DFT results

Crystal  Space group  Theory  Remark  Result
RuNiGeSi  P21  PET-OMat-S (machine-learned potential)  -  minimum optical phonon frequency ω_min at the Γ point (imaginary modes negative) 109.8 cm-1
Li₂RuSb₂  Cmcm  PET-OMAD-S (machine-learned potential)  -  minimum optical phonon frequency ω_min at the Γ point (imaginary modes negative) 19.80 cm-1
PdNi2  P-3m1  PBEsol  -  minimum optical phonon frequency ω_min at the Γ point (imaginary modes negative) 98.91 cm-1
MoB2  P63/mmc  PBEsol  -  minimum optical phonon frequency ω_min at the Γ point (imaginary modes negative) 203.2 cm-1
Si₃Ge₂Sn  P3m1  SevenNet-l3i5 (machine-learned potential)  -  minimum optical phonon frequency ω_min at the Γ point (imaginary modes negative) 60.66 cm-1
BiSb₅Se₃Te₆  Cm  PET-OMAD-S+D3(BJ) (machine-learned potential)  -  minimum optical phonon frequency ω_min at the Γ point (imaginary modes negative) 34.61 cm-1
BaLa₂ZrO₆  P2₁/c  PBEsol  -  minimum optical phonon frequency ω_min at the Γ point (imaginary modes negative) -59.09 cm-1; mean electronic dielectric constant ε∞ 4.644; direction-averaged n(0) 2.155
ZrMoTe₈  P422  PBEsol  -  minimum optical phonon frequency ω_min at the Γ point (imaginary modes negative) 64.93 cm-1
Ga₄AlPAs₄  I4̄m2  MACE-MPA-0 (machine-learned potential)  -  minimum optical phonon frequency ω_min at the Γ point (imaginary modes negative) 61.36 cm-1
cobalt tetraboride  Pnnm  PBEsol  -  minimum optical phonon frequency ω_min at the Γ point (imaginary modes negative) 151.5 cm-1
MgZnSe₂  P3m1  PBE  -  minimum optical phonon frequency ω_min at the Γ point (imaginary modes negative) 51.75 cm-1; mean electronic dielectric constant ε∞ 5.867
Cd₂Zn₃Se₂Te₃  R3m  Stillinger-Weber (force field)  -  minimum optical phonon frequency ω_min at the Γ point (imaginary modes negative) 36.50 cm-1
Al₂CS  R3m  PBEsol  -  minimum optical phonon frequency ω_min at the Γ point (imaginary modes negative) 91.04 cm-1
In₂PBr  Pmn2₁  PET-OMat-S+D3(BJ) (machine-learned potential)  -  minimum optical phonon frequency ω_min at the Γ point (imaginary modes negative) 36.06 cm-1
Pt₃Pd₂  C2/m  EAM (force field)  -  minimum optical phonon frequency ω_min at the Γ point (imaginary modes negative) 81.66 cm-1
MnFeCoNi  Pmm2  PET-OMat-S (machine-learned potential)  -  minimum optical phonon frequency ω_min at the Γ point (imaginary modes negative) 161.7 cm-1
Fe2CoNi3  C2  MEAM (force field)  -  minimum optical phonon frequency ω_min at the Γ point (imaginary modes negative) 149.1 cm-1
ScCu₃In₂O₆  C2/m  SevenNet-0 (machine-learned potential)  -  minimum optical phonon frequency ω_min at the Γ point (imaginary modes negative) 49.75 cm-1
WIrO4  Cmmm  PBE  -  minimum optical phonon frequency ω_min at the Γ point (imaginary modes negative) 109.8 cm-1
MnPBr  Pca2₁  PET-OMat-S (machine-learned potential)  not the ground state  minimum optical phonon frequency ω_min at the Γ point (imaginary modes negative) 84.50 cm-1
Au₂CuSn₃  R3̄c  PET-OMAD-S (machine-learned potential)  -  minimum optical phonon frequency ω_min at the Γ point (imaginary modes negative) 50.64 cm-1
Ag₂CuAl  I4̄m2  PBEsol  -  minimum optical phonon frequency ω_min at the Γ point (imaginary modes negative) 110.0 cm-1
La₃ScGe₃  P6̄m2  r2SCAN  -  minimum optical phonon frequency ω_min at the Γ point (imaginary modes negative) 68.57 cm-1
Mg3Sn  P63/mmc  PBEsol  -  minimum optical phonon frequency ω_min at the Γ point (imaginary modes negative) 78.21 cm-1
In₂Al₅  C2/m  PET-OMat-S (machine-learned potential)  -  minimum optical phonon frequency ω_min at the Γ point (imaginary modes negative) 14.61 cm-1
TiSn3S7Se  Cm  PET-OMat-S+D3(BJ) (machine-learned potential)  -  minimum optical phonon frequency ω_min at the Γ point (imaginary modes negative) 58.56 cm-1
W₃Ge₂Si₄  Fmm2  PET-OMAD-S (machine-learned potential)  -  minimum optical phonon frequency ω_min at the Γ point (imaginary modes negative) 126.9 cm-1
MgRuN₂  R3m  SevenNet-l3i5 (machine-learned potential)  -  minimum optical phonon frequency ω_min at the Γ point (imaginary modes negative) 115.5 cm-1
AuCuSn₂  P3̄m1  PET-MAD-S 1.6 (machine-learned potential)  -  minimum optical phonon frequency ω_min at the Γ point (imaginary modes negative) 69.66 cm-1
Hf₂WTiC₄  C2/m  MACE-MPA-0 (machine-learned potential)  -  minimum optical phonon frequency ω_min at the Γ point (imaginary modes negative) 84.02 cm-1
Ni2Cu3  C2/m  MACE-MPA-0 (machine-learned potential)  -  minimum optical phonon frequency ω_min at the Γ point (imaginary modes negative) 128.6 cm-1
magnesium metasilicate  C2/m  rigid-ion Morse (force field)  -  minimum optical phonon frequency ω_min at the Γ point (imaginary modes negative) -166.4 cm-1